First-principles data

[r2SCAN] Al-terminated I4/mmm Al4Ca(001) with a flat, clean surface, cut with its top layer 1.53 Å above the next (Al) layer, termination variant 1, primitive surface cell (remark: not checked against measurements): fraction of electrons reflected into another band = 0.04
[r2SCAN] flat, uncovered (0001) face of Al5Mo in the R-3c structure, ending in a layer of Al atoms, (1×1) slab (remark: not checked against measurements): fraction of electrons reflected into another band = 0.03